First-principles data

Formula	Case	Functional	Remark	Result
layered hexagonal GaN, held flat	clamped to the wurtzite phase's (0001) plane at +2% biaxial strain	r2SCAN	not checked against measurements	lattice constant a 3.247 Å; lattice constant c 4.901 Å
SrTiO₃ perovskite	(111) film at +2% biaxial strain, space group P1, pseudocubic axes a ≤ b ≤ c	LDA	not checked against measurements; functionals give different space groups	lattice constant a 3.888 Å; lattice constant b 3.889 Å; lattice constant c 3.890 Å; volume per formula unit 58.77 Å³; mean bond angle at the anions that join octahedra 169.7 degrees; largest deviation of a cell angle from 90° 1.3 degrees